Simulation summary

Crystal	Symmetry	System	Method	Remark	Valence band maximum below the vacuum level [eV]
wolframite-type scandium orthoniobate	P2/c	(110) face, 11.0 Å slab	GAM	-	6.43
Cu2HgGeSe2Te2	Fmm2	(110) face, 8.9 Å slab	HSE12	-	5.28
CuBiO3	-	(001) film, around 13 Å in thickness, indices relative to the ordered structure's axes, outermost Bi exchanged for P	PBEsol+D3(BJ)	-	6.66
In3Ga2As2Sb3	I-4m2	(100) surface, 4.4 Å film	HISS	-	5.18
InGeTe3	-	sheet	PBEsol+D3(BJ)	-	5.20
MgPb2Sn2S5	R3m	(11-20) face, 8.0 Å slab	PBEsol	-	4.60
Zr3SSe5	P31m	sheet, 1 layer	HSE06+D3	-	6.31
FeMoO4Cl	P4/nmm	sheet, 1 layer	HSE03	not the ground state	9.02
CoI3	R-3	sheet, 1L	r2SCAN+rVV10	-	5.75
uranyl difluoride (UO2F2)	R-3m	sheet, 3L	LDA+SOC	-	8.86
YCuSTe	P21/c	(100) surface, 12.4 Å film	r2SCAN	-	4.40
In4GaAs4Sb	I-4m2	(100) face, 8.6 Å slab	r2SCAN	-	4.86
In5P2As3	I-4m2	(100) face, 8.5 Å slab	PBEsol	-	5.00
LiYF4	I41/a	(001) surface, 5.3 Å film	PBEsol	-	8.78
InAlSe2	C2/c	(010) face, 12.1 Å slab	LDA	-	5.79
SrSn2Se3	P-3m1	(10-10) face, 3.7 Å slab	HSEsol	-	5.02
CuAlSSe	Cc	(010) face, 7.6 Å slab	HISS	-	6.68
InSbSe2	R-3m	(10-10) face, 7.2 Å slab	TASK	-	4.69
CsHO	Pnma	(100) surface, 8.8 Å film	PBEsol	-	3.57
Ga2TeS	C2/m	sheet, 2 layers	LDA	-	5.33
ZrSnS4	Pmn21	sheet, 1L	HSE06	-	7.28
MgZnSe2	I-42d	(110) face, 8.2 Å slab	HSE06	-	6.65
SrBiSe2F	P4/nmm	sheet, 1L	HSE06+D3	-	5.42
CsNaHgF6	P312	(11-20) face, 5.9 Å slab	r2SCAN	-	7.91
TlNbOF4	C2	(100) face, 9.3 Å slab	HLE16	-	9.84
CdAl4As4Se	R3m	(11-20) surface, 8.1 Å film	r2SCAN	-	5.72
Ga3Al2NP4	Cm	(010) face, 7.5 Å slab	PBEsol+D3(BJ)	-	5.50
KHI2	I4/mcm	(100) face, 7.9 Å slab	PBEsol	-	6.52
Ag2TeI4	I4/m	(100) face, 12.0 Å slab	r2SCAN	-	6.28
O3-cobalt(IV) oxide	-	sheet, 4L	HSE06+D3(BJ)	-	9.35
RaSrCdSb2	Cmc21	(010) face, 9.4 Å slab	HSE06	-	2.66
Pb3CdSSe3	-	neutral Se_S in a sheet, 32-atom supercell	HSE06	doubtful	4.86